Simulation summary

| Crystal | Symmetry | Case | Theory | Remark | Result | experiment |
|---|---|---|---|---|---|---|
| NiCo6Ge | P-6m2 | - | HSE06 | - | magnetization M 1.50 μ_B/atom | - |
| Ge5Si2 | R3m, #160 | at 4.5 GPa | PBEsol | doubtful: the gap is so narrow that the bands may be inverted | hole effective mass (harmonic mean over directions) 0.109 m0 | - |
| CsRbSnI6 | I-4m2, #119 | - | PBEsol | doubtful: the cell may not be fully relaxed | cell volume per atom 42.3 Å3/atom | - |
| manganese disulfide | P6_3mc, #186 | spins up-down-up-down | LDA | - | magnetization M 0.00 μ_B/atom | - |
| AgBC4N4 | P-43m | +0.8% biaxial strain in the (001) plane | HSE12 | - | strong optical absorption onset E_onset at 10 μm⁻¹ 6.602 eV; reflectance R at λ = 589 nm 4.830 %; n at 589 nm 1.563; extinction coefficient k at 589 nm 0.000; n at 193 nm 2.049; extinction coefficient k at 193 nm 0.003 | - |
| MnFe | Cmme, #67 | - | MEAM (force field) | - | cell volume per atom 12.0 Å3/atom | - |
| Ca2MnBiO6 | C2/m, #12 | -2.4% uniaxial strain along [010] | HSE06 | - | largest local magnetic moment (spin contribution) 3.153 μ_B | - |
| GaAl4N2As3 | I-4m2, #119 | - | PET-MAD-S 1.6 (machine-learned potential) | - | cell volume per atom 16.9 Å3/atom | - |
| Mg6Ni8ZnCd | Cmmm | - | PBEsol | - | calculated electronic band gap 0.00 eV | - |
| Ni5PbGe | P4/mmm | on the lattice of Pt5PbGe | HSEsol | - | calculated electronic band gap 0.00 eV | - |
| TaW7 | I4/mmm, #139 | - | PBEsol | - | volumetric mass density 19.19 g/cm³; mean nearest-neighbor separation 2.736 angstrom; cell length a 4.475 angstrom; lattice parameter c 12.69 angstrom; mean W-site bond distance (CN = 8) 2.741 angstrom | - |
| SrZn2F6 | C2/m | - | SevenNet-0 (machine-learned potential) | - | formation energy -2.82 eV atom⁻¹ | - |
| Cd3Hg3Se5Te | C2/m | - | r2SCAN | - | N(E) within ~0.4 eV of E_F 0.303 states/eV per atom | - |
| HfTiP | P-62m, #189 | +1% uniaxial strain along [11-20], other dimensions held | r2SCAN | - | reflectance R at λ = 589 nm 61.54 %; n at 589 nm 3.021; extinction coefficient k at 589 nm 3.905; n at 193 nm 2.322; extinction coefficient k at 193 nm 2.067 | - |
| ordered K0.5Li0.5Sn2Cl5 | I422, #97 | at 4.5 GPa | PBEsol | - | calculated minimum direct energy gap 2.584 eV | - |
| ordered Sn0.5Ge0.5O2 | I-4, #82 | - | SCAN0 | - | calculated electronic band gap 5.73 eV | - |
| Pd2Zn3 | P-3m1, #164 | +3% biaxial strain in the (0001) plane | TM | - | cell volume per atom 16.3 Å3/atom | - |
| PuGa2 | P6/mmm, #191 | - | LDA | - | magnetization M 1.78 μ_B/atom | - |
| Li3MgPd4Zn4 | Cm, #8 | - | OFR2 | - | N(E) within ~0.4 eV of E_F 0.266 states/eV per atom | - |
| ordered Cd0.125Mg0.875S0.75Se0.25 | P3m1, #156 | - | optB88-vdW | - | calculated minimum direct energy gap 2.507 eV | - |
| MnFePt6Ni | Fmm2 | - | r2SCAN | - | N(E) within ~0.2 eV of E_F 0.555 states/eV per atom; near-E_F spin polarization -11.85 %; largest local magnetic moment (spin contribution) 3.954 μ_B | - |
| Co5Ti6 | Immm, #71 | - | r2SCAN | - | θ_D from elastic constants 415.0 K | - |
| Ca2PdAu3Ga2 | P3m1, #156 | - | PBEsol | without LO-TO splitting | highest optical phonon frequency at Γ 217 cm-1 | - |
| Y4Sb3Bi | Pmmm, #47 | - | PET-OMat-S (machine-learned potential) | - | ΔE relative to the I4/mmm configuration -0.776 meV per atom | - |
| TaPt2Ni | I4/mmm, #139 | - | MACE-MPA-0 (machine-learned potential) | - | B_0 275 GPa | - |
| Cs2MnF5 | P4/mmm | - | LDA | not the ground state; doubtful: the gap is so narrow that the bands may be crossed or inverted | calculated electronic band gap 0.12 eV | - |
| GeBiSbSe4 | Pm, #6 | Pm order with 67% unlike pairs | HSE06 | - | calculated electronic band gap 0.40 eV | - |
| Sc3GeN2 | P63/mmc | at 6 GPa | PET-MAD-S 1.6 (machine-learned potential) | - | cell volume per atom 13.3 Å3/atom | - |
| cadmium tin phosphide chalcopyrite | - | +1.8% shear strain between [110] and [001] | HSE06 | - | calculated minimum direct energy gap 1.177 eV; hole effective mass (harmonic mean over directions) 0.186 m0; energy difference ΔE with respect to the unstrained lattice 1.142 meV per atom; shear stress 0.798 GPa | unstrained CdSnP2 (chalcopyrite, I-42d): band gap = 1.17 eV (298 K, direct) |
| B6As5Sb | Cm, #8 | - | PBEsol | doubtful | electron effective mass m* 0.29 m0 | - |
| RhSn | Pnma, #62 | +1.2% biaxial strain in the (100) plane | r2SCAN | - | first-shell Rh bond distance (max.) 2.905 angstrom; (100) out-of-plane strain -1.119 % | - |
| NiGa2 | P4/mmm | - | LDA | - | N(E) within ~0.2 eV of E_F 0.462 states/eV per atom; mean magnitude of the group velocity on the Fermi surface 6.966 10⁵ m/s | - |